Simulation summary

1. [SbOCl(OH)₄]2− in water, octahedral, singlet: B3LYP-D4/C-PCM with no outer waters length of the Sb–Cl bond 2.609 angstrom, Sb–O_oxo distance 1.907 angstrom, shortest Sb–O(hydroxo) bond distance 2.027 angstrom, d_max(Sb–OH) 2.054 angstrom